Computed values

Calculations on a N-for-O substitution ($\mathrm{N_{O}}$) (5-fold site) in KNbO$_{3}$ (No. 38) (on 1 of 24 sublattice sites) with r²SCAN+D3(BJ)-ATM yield a net spin magnetic moment per cell of 1 Bohr magnetons and a maximum spin magnetic moment on a single atom of 0.669 Bohr magnetons.
With DFT (LDA), we obtain for Ti substituting for Al in AgAlTe2 (I-42d) (1 in 8) a net spin magnetic moment per cell of 1 Bohr magnetons and a maximum spin magnetic moment on a single atom of 0.948 Bohr magnetons.
With DFT (PBEsol), we obtain for a neutral Cl vacancy in CsCaSbCl6 (P312) (27-atom cell) a net spin magnetic moment per cell of 1 Bohr magnetons and a maximum spin magnetic moment on a single atom of 0.372 Bohr magnetons.
With DFT (r2SCAN), we obtain for Ca substituting for In in wolframite InTaO4 (P2/c) (1 in 4) a net spin magnetic moment per cell of 1 Bohr magnetons and a maximum spin magnetic moment on a single atom of 0.135 Bohr magnetons.
With DFT (PBEsol), we obtain for a Ca-for-Mg substitution ($\mathrm{Ca_{Mg}}$) in MgLa$_{2}$MnO$_{6}$ (No. 148) (on 1 of 4 sublattice sites) a net spin magnetic moment per cell of 12 Bohr magnetons and a maximum spin magnetic moment on a single atom of 2.457 Bohr magnetons.
With DFT (r2SCAN), we obtain for a neutral Ca-site vacancy ($\mathrm{V_{Ca}}$) in Ca$_{3}$SbBr$_{3}$ (No. 221) (28 atoms per supercell) a net spin magnetic moment per cell of 2 Bohr magnetons and a maximum spin magnetic moment on a single atom of 0.482 Bohr magnetons.
With mBEEF, we obtain for a Te-for-I substitution ($\mathrm{Te_{I}}$) in SrHOI (No. 186) (on 1 of 8 sublattice sites) a net spin magnetic moment per cell of 1 Bohr magnetons and a maximum spin magnetic moment on a single atom of 0.445 Bohr magnetons.
Calculations on the neutral Co self-interstitial ($\mathrm{Co_{i}}$) in HfCoAl$_{2}$ (No. 123) (32 atoms per supercell) with r²SCAN+rVV10 (remark: doubtful) yield a net spin magnetic moment per cell of 6.755 Bohr magnetons.
With B3LYP, we obtain for a Zn-for-Ag substitution ($\mathrm{Zn_{Ag}}$) in AgNi$_{2}$AsO$_{6}$ (No. 146) (on 1 of 4 sublattice sites) a net spin magnetic moment per cell of 9 Bohr magnetons and a maximum spin magnetic moment on a single atom of 1.721 Bohr magnetons.
With hybrid DFT (HSE06), we obtain for a Mn-for-Li substitution ($\mathrm{Mn_{Li}}$) in Li$_{2}$OsCl$_{6}$ (No. 148) (on 1 of 8 sublattice sites) a net spin magnetic moment per cell of 12 Bohr magnetons and a maximum spin magnetic moment on a single atom of 4.567 Bohr magnetons.
With optB88-vdW, we obtain for a neutral Zn-site vacancy ($\mathrm{V_{Zn}}$) in Mg$_{3}$CdZn$_{2}$O$_{6}$ (No. 21) (48 atoms per supercell) a net spin magnetic moment per cell of 2 Bohr magnetons and a maximum spin magnetic moment on a single atom of 0.347 Bohr magnetons.
With DFT (PBEsol), we obtain for an As-for-O substitution ($\mathrm{As_{O}}$) in MgCdZn$_{2}$O$_{4}$ (No. 82) (on 1 of 16 sublattice sites) (remark: doubtful) a net spin magnetic moment per cell of 0.324 Bohr magnetons and a maximum spin magnetic moment on a single atom of 0.102 Bohr magnetons.
With DFT (PBEsol), we obtain for a neutral Mg-on-Nb antisite (site 1 of 2) in MgZrNb2O8 (C2) (24-atom cell) a net spin magnetic moment per cell of 2.926 Bohr magnetons and a maximum spin magnetic moment on a single atom of 0.607 Bohr magnetons.
Calculations on neutral antisite Zr on the Pd sublattice ($\mathrm{Zr_{Pd}}$) in LiZrPdIn (No. 216) (32 atoms per supercell) with vdW-DF-C09 (remark: doubtful: the moment doesn't fit the electron count, so bands are partly filled on this k-mesh) yield a net spin magnetic moment per cell of 3.437 Bohr magnetons and a maximum spin magnetic moment on a single atom of 1.012 Bohr magnetons.
Calculations on a neutral Ti-site vacancy ($\mathrm{V_{Ti}}$) (site 1 of 2) in Cu$_{2}$Ti$_{3}$O$_{8}$ (No. 12) (26 atoms per supercell) with DFT (PBEsol) (remark: not the ground state; doubtful: the moment doesn't fit the electron count, so bands are partly filled on this k-mesh) yield a net spin magnetic moment per cell of 0.735 Bohr magnetons and a maximum spin magnetic moment on a single atom of 0.107 Bohr magnetons.
Calculations on a neutral As vacancy in AgGeAsO5 (C2/c) (32-atom cell) with DFT (r2SCAN) (remark: doubtful) yield a net spin magnetic moment per cell of 1 Bohr magnetons.